Calculated properties

Compound & Symmetry & Theory & Remark & Result \\
\hline
Y$_{3}$Zn$_{2}$Al$_{3}$ & Cmcm, no. 63 & HSE12 & - & mean density of states in a window of roughly ±0.4 eV centred on E$_{F}$ 0.490 states/eV per atom \\
YGa$_{3}$ & Pm$\bar{3}$m, no. 221 & LDA & doubtful: it includes the strain energy of another functional's geometry & E$_{form}$ -0.6 eV atom⁻¹ \\
SnSiO$_{4}$ & Pmmm, no. 47 & PBEsol & - & directional harmonic mean hole mass ⟨1/m$_{h}$*⟩⁻¹ 1.610 m0 \\
Ba$_{3}$SrO$_{8}$ & Immm, no. 71 & SevenNet-l3i5+D3(BJ) (machine-learned potential) & - & E$_{form}$ -2.0 eV atom⁻¹ \\